DFT results

formula; symmetry; system; method; remark; result
Zn8Pb; I4/mmm; -; SevenNet-l3i5 (machine-learned potential); -; "C11 31.72 GPa; C12 99.10 GPa; C13 51.43 GPa; C33 76.26 GPa; C44 -11.85 GPa"
CH4N2O; P4/nmm; -; rev-vdW-DF2; -; "C11 33.34 GPa; C12 13.48 GPa; C13 10.97 GPa; C33 53.04 GPa; C44 -0.51 GPa"
WCo3; #223; -; EAM (force field); -; "C11 351.1 GPa; C12 109.0 GPa; C44 -11.73 GPa"
Sn2ZnS3; #139; -; rVV10; doubtful: the cell is unstable against strain in DFT; "C11 68.90 GPa; C12 32.09 GPa; C13 18.35 GPa; C33 73.24 GPa; C44 -16.71 GPa"
Ca2BiI; #156; -; PET-OMat-S+D3(BJ) (machine-learned potential); -; "C11 40.15 GPa; C12 15.87 GPa; C13 16.97 GPa; C33 47.45 GPa; C44 -3.04 GPa"
Ti2Cr3; I4/mmm; -; SevenNet-0 (machine-learned potential); -; "C11 291.6 GPa; C12 154.7 GPa; C13 139.5 GPa; C33 187.8 GPa; C44 -3.81 GPa"
Ra2SH2; #139; -; PET-MAD-S 1.6 (machine-learned potential); -; "C11 74.81 GPa; C12 14.82 GPa; C13 26.00 GPa; C33 78.83 GPa; C44 -9.72 GPa"
FeIrPtGa; #216; -; DFT-PBEsol; doubtful: the cell is unstable against strain in DFT; "C11 136.5 GPa; C12 273.6 GPa; C44 71.22 GPa"
YFeGa; #129; -; MACE-MPA-0 (machine-learned potential); -; "C11 97.57 GPa; C12 26.93 GPa; C13 52.59 GPa; C33 89.13 GPa; C44 -365.2 GPa"
SrNiCl6; #148; -; LDA+U; -; "C11 70.11 GPa; C12 47.25 GPa; C13 37.21 GPa; C33 73.90 GPa; C44 11.18 GPa"
V5Cr4; #139; -; SevenNet-0 (machine-learned potential); -; "C11 303.5 GPa; C12 176.9 GPa; C13 171.7 GPa; C33 280.2 GPa; C44 -36.65 GPa"
Ti8InC4; #87; -; PET-OMAD-S (machine-learned potential); -; "C11 160.0 GPa; C12 158.5 GPa; C13 83.23 GPa; C33 325.6 GPa; C44 103.9 GPa"
PbGeP2; #122; -; PET-MAD-S 1.6 (machine-learned potential); -; "C11 111.0 GPa; C12 56.04 GPa; C13 37.64 GPa; C33 42.41 GPa; C44 18.01 GPa"
ZrPdAgTl; #216; -; SevenNet-0 (machine-learned potential); -; "C11 109.6 GPa; C12 119.6 GPa; C44 36.65 GPa"
LiInC; #194; -; PET-OMAD-S (machine-learned potential); doubtful: the cell is unstable against strain in DFT; "C11 151.3 GPa; C12 166.1 GPa; C13 19.93 GPa; C33 33.61 GPa; C44 16.34 GPa"
Co9AuSn2; P-3m1; -; MACE-MPA-0 (machine-learned potential); -; "C11 265.8 GPa; C12 152.2 GPa; C13 129.8 GPa; C33 276.5 GPa; C44 27.73 GPa"
Mn2Ir4TlAl; #123; -; DFT-PBEsol; not the ground state; "C11 338.3 GPa; C12 136.0 GPa; C13 187.9 GPa; C33 323.8 GPa; C44 100.2 GPa; Poisson's ratio from the Hill-averaged bulk and shear moduli 0.312"
TaIr2; #181; -; PET-MAD-S 1.6 (machine-learned potential); -; "C11 324.1 GPa; C12 266.8 GPa; C13 174.8 GPa; C33 489.9 GPa; C44 -184.8 GPa"
Li3AuS2; #155; -; DFT-PBEsol; -; "C11 42.61 GPa; C12 31.20 GPa; C13 20.60 GPa; C33 33.61 GPa; C44 -3.08 GPa"
Sn3ZnS4; #166; -; PET-MAD-S 1.6 (machine-learned potential); -; "C11 70.04 GPa; C12 64.82 GPa; C13 51.07 GPa; C33 101.3 GPa; C44 27.08 GPa"
CSe; #198; -; rev-vdW-DF2; -; "C11 -0.03 GPa; C12 3.60 GPa; C44 4.03 GPa"
BaMgPH; #129; lattice fixed to that of BaMgAsH; SevenNet-0 (machine-learned potential); -; "C11 82.04 GPa; C12 21.15 GPa; C13 16.90 GPa; C33 -25.29 GPa; C44 16.43 GPa"
Li5PO; #123; -; MACE-MPA-0 (machine-learned potential); doubtful: the cell is unstable against strain in DFT; "C11 83.54 GPa; C12 40.41 GPa; C13 41.81 GPa; C33 104.8 GPa; C44 -30.40 GPa"
SrTiIrAl; #216; -; PET-OMat-S (machine-learned potential); -; "C11 145.3 GPa; C12 82.67 GPa; C44 -12.20 GPa"
InGa2BN4; #160; -; GFN1-xTB (tight binding); doubtful: the cell is unstable against strain in DFT; "C11 -238.1 GPa; C12 499.0 GPa; C13 81.12 GPa; C33 251.2 GPa; C44 37.42 GPa"
K3AuS2; #155; -; SG4; doubtful: the cell is unstable against strain in DFT; "C11 19.48 GPa; C12 15.94 GPa; C13 11.74 GPa; C33 25.64 GPa; C44 -4.49 GPa"
Li5Ge; #155; -; DFT-PBEsol; doubtful: the cell is unstable against strain in DFT; "C11 28.57 GPa; C12 41.75 GPa; C13 5.10 GPa; C33 73.13 GPa; C44 9.78 GPa"
ScCu5Sb; #123; -; PET-MAD-S 1.6 (machine-learned potential); -; "C11 92.35 GPa; C12 106.9 GPa; C13 85.18 GPa; C33 141.1 GPa; C44 17.93 GPa"
SnBi2HfO6; #146; -; MACE-MPA-0 (machine-learned potential); -; "C11 108.9 GPa; C12 115.9 GPa; C13 62.98 GPa; C33 47.16 GPa; C44 17.17 GPa"
Y2Pt6B; #225; -; DFT (r2SCAN); doubtful: the cell is unstable against strain in DFT; "C11 213.1 GPa; C12 178.6 GPa; C44 -73.39 GPa"
Cs2AuRhCl6; #225; -; PET-OMat-S (machine-learned potential); -; "C11 7.52 GPa; C12 42.95 GPa; C44 11.35 GPa"
AuCuIn2; #187; -; PET-OMat-S (machine-learned potential); -; "C11 67.67 GPa; C12 73.85 GPa; C13 52.97 GPa; C33 159.2 GPa; C44 17.50 GPa"